Formula & Space group & System & Method & Upper cut-off frequency enclosing 50% of the integrated spectral thermal conductivity κ(ω) [cm^-1] & Upper cut-off frequency enclosing 90% of the integrated spectral thermal conductivity κ(ω) [cm^-1] \\
\hline
L10 platinum manganese & - & at a temperature of 300 K & DFT-r2SCAN & 72 & 139 \\
trigonal GaSiAsS & P3m1 & at a temperature of 300 K & r²SCAN+rVV10 & 72 & 131 \\
tetragonal BeZn2MgO4 & I-42m & at a temperature of 300 K & DFT-r2SCAN & 85 & 228 \\
double perovskite NbAlCa2O6 & - & at a temperature of 300 K & DFT-r2SCAN & 90 & 308 \\
rhombohedral GaNiF6 & R-3 & at a temperature of 600 K & r²SCAN+U & 84 & 279 \\
monoclinic CuGe2P3 & Cc & at a temperature of 600 K & DFT-r2SCAN & 64 & 106 \\
triclinic Mo3Ca2O8 & P-1 & at a temperature of 300 K & r²SCAN+U & 69 & 182 \\
Cu2NiO3 & Pmmn & at 600 K & r²SCAN+U & 62 & 218 \\
monoclinic Sr5P8 & C2/m & at a temperature of 300 K & r²SCAN+rVV10 & 59 & 122 \\
Sr3Si2B6O16 & P-1 & at 600 K & DFT-r2SCAN & 72 & 423 \\
Sr2MnHfS5 & Cmc21 & at 300 K & DFT-r2SCAN & 38 & 122 \\
orthorhombic YAsTe & Pnma & at a temperature of 600 K & r²SCAN+rVV10 & 60 & 125 \\
trigonal MgAg5SbO6 & P-31c & at a temperature of 600 K & DFT-r2SCAN & 67 & 381 \\
YNbN2 & P63/mmc & at 300 K & DFT-r2SCAN & 169 & 215 \\
orthorhombic Sr3Te2Se & Immm & at a temperature of 600 K & r²SCAN+rVV10 & 50 & 94 \\
trigonal TiMgTeO6 & P-31c & at a temperature of 600 K & DFT-r2SCAN & 75 & 235 \\
monoclinic Al4GeO8 & C2/m & at a temperature of 300 K & DFT-r2SCAN & 124 & 324 \\
rhombohedral Cr3GaMn2S8 & R-3m & at a temperature of 600 K & DFT-r2SCAN & 53 & 152 \\
monoclinic Sr3P14 & P2_1/c & at a temperature of 300 K & DFT-r2SCAN & 38 & 99 \\
CrSbSe3 & P21/m & at 300 K & r²SCAN+rVV10 & 34 & 92 \\
hexagonal elpasolite GaNaCs2F6 & - & at a temperature of 300 K & DFT-r2SCAN & 35 & 84 \\
monoclinic SnTi3O8 & P2 & at a temperature of 300 K & DFT-r2SCAN & 80 & 229 \\
rhombohedral Bi2Ge3Te6 & R3m & at a temperature of 600 K & r²SCAN+rVV10 & 42 & 103 \\
rhombohedral CsIO3 (cesium iodate) & R3m & at a temperature of 300 K & DFT-r2SCAN & 42 & 142 \\
tetragonal In2TeS2 & I4_1md & at a temperature of 600 K & r²SCAN+rVV10 & 21 & 120 \\
tetragonal Bi2HoO4Cl & P4/mmm & at a temperature of 300 K & DFT-r2SCAN & 61 & 310 \\
monoclinic Ag3In2P3O12 & C2/c & at a temperature of 300 K & DFT-r2SCAN & 72 & 350 \\
MgTiF6 & R-3 & at 300 K & DFT-r2SCAN & 97 & 323 \\
tetragonal Sr2BaF6 & I4/mmm & at a temperature of 300 K & DFT-r2SCAN & 57 & 202 \\
tetragonal WAl2O6 & P4_2/mnm & at a temperature of 600 K & DFT-r2SCAN & 89 & 329 \\
monoclinic NaFeMo2O8 (sodium iron double molybdate) & C2/c & at a temperature of 300 K & r²SCAN+U & 58 & 320 \\
antiperovskite Ca3BiN & Pm-3m & at 600 K & DFT-r2SCAN & 69 & 274 \\